First-principles data

1. ordered SrHf₀.₅Zr₀.₅O₃ (#87): MACE-MPA-0 (machine-learned potential) highest Gamma-point phonon wavenumber of the calculated cell 775.0 cm-1
2. ordered Hf₀.₇₅Zr₀.₂₅N (#47), neutral C interstitial defect, 32-atom cell, from the pure elements: DFT-PBEsol formation enthalpy 4.4 eV
3. InGaZnO4 (R3m), (11-20) surface, 8.2 Å film: vdW-DF-cx electron affinity χ 4.8 eV
4. SrFe₂O₃(100) surface (#65), 3.8 Å film: DFT-PBEsol average nearest-neighbor distance ⟨d_NN⟩ 1.988 Å, distance between the top and bottom atomic planes of the slab 2.093 Å, minimum interatomic distance 1.875 Å
5. alpha-SnS(010) surface (#62), 6.0 Å film: DFT-PBE ionization potential (IP) 5.1 eV; vs experimental value: SnS (Pnma): ionisation energy = 4.71 eV (single crystal, 300 K, XPS)
6. CsTaTe3 (P63/mmc), (10-10) surface, 20.7 Å film: DFT-PBEsol average nearest-neighbor distance ⟨d_NN⟩ 2.988 Å, distance between the top and bottom atomic planes of the slab 18.33 Å, minimum interatomic distance 2.766 Å
7. VNiSi(110) surface (#216), 9.6 Å film: DFT-PBEsol (remark: doubtful) D(E) averaged from about 0.2 eV below to about 0.2 eV above E_F 0.755 states/eV per atom
8. MoGeSi (#31): DFT-r2SCAN D(E) averaged from about 0.4 eV below to about 0.4 eV above E_F 0.109 states/eV per atom
9. Hf3TiS8 (P2/m), sheet, 1 layer: DFT (LDA) (remark: doubtful: it includes the strain energy of another functional's geometry) formation enthalpy -1.7 eV atom⁻¹
10. TaWS2Se2 (P3m1), neutral S vacancy (next to 3 W), 24-atom cell, from the pure elements: PBE+D3(BJ) formation enthalpy 3.9 eV
11. ordered W₀.₅Mo₀.₅N (#194), substitutional Ti impurity at the W site, 1 in 8: DFT-PBEsol substitution energy E_sub -3.6 eV
12. Cd₉ZnHg₂S₁₂ (#8): DFT-PBEsol hole eff. mass (directional harmonic avg.) 0.271 m0, energy of mixing ΔE_mix (reference states: Cd₃ZnS₄ and Cd₃HgS₄, both in space group Cm) -2.631 meV per atom